HSE06+D3(BJ) predicts that C2Cl4S2 (P21/c) has a computed electronic band gap of 4.29 eV.
PET-OMat-S (machine-learned potential) predicts that BaScMg2In2 (P-3m1) has a cell volume per atom of 29.4 Å³/atom.
PET-OMat-S (machine-learned potential) predicts that half-Heusler TaIrGe has a min. optical phonon freq. at Γ (imag. as negative) of 177.8 cm⁻¹, an average κ<sub>L</sub> at 300 K of 21.45 W m-1 K-1 and an average lattice thermal conductivity of the isotopically pure crystal at 300 K of 21.89 W m-1 K-1.
DFT (PBEsol) gives rhombohedral Zr<sub>2</sub>VTa (R-3m) (remark: not the ground state) a density of states within about 0.4 eV of the Fermi energy of 1.623 states/eV per atom, a VRH shear modulus G of 24.51 GPa, a Hill-averaged Young's modulus of 68.97 GPa, a C11 of 155.1 GPa, a C12 of 106.7 GPa and a C13 of 106.1 GPa.
DFT (r2SCAN) predicts that orthorhombic TiGaSi (Cmcm) (remark: without LO-TO splitting) has a highest-frequency Γ mode without LO–TO splitting of 402 cm⁻¹.
DFT (r2SCAN) predicts that Ti2TaB6 (P6/mmm) has a length of lattice vector a of 5.281 Å, a unit-cell parameter c of 3.246 Å, a ρ<sub>calc</sub> of 7.233 g/cm³ and a mean NN distance of 1.956 Å.
DFT (r2SCAN) gives rhombohedral Ca2CdSO6 (R-3) a harmonic mean of the directional hole effective masses of 2.499 m₀.
BEEF-vdW gives TaMoPt2Al4 (Pmmm) a cell volume per atom of 15.6 Å³/atom.
PET-OMat-S (machine-learned potential) gives HfPt6Si4 (P-6m2) (remark: without LO-TO splitting) a highest-frequency Γ mode without LO–TO splitting of 435 cm⁻¹.
DFT (LDA) gives rhombohedral RbCO<sub>3</sub> (R-3c) (remark: doubtful: the average over energy may be far from the value at the Fermi level itself, and can even change the other way) a density of states within about 0.2 eV of the Fermi energy of 1.099 states/eV per atom.
LDA (VWN) predicts that trigonal ZrMoSe<sub>3</sub>Te (P3m1) has a density of states within about 0.2 eV of the Fermi energy of 0.346 states/eV per atom.
DFT (r2SCAN) gives tetragonal ZrAuSn<sub>2</sub> (P4/mmm) (keeping the ZrAuGe<sub>2</sub> lattice) a density of states within about 0.2 eV of the Fermi energy of 0.446 states/eV per atom.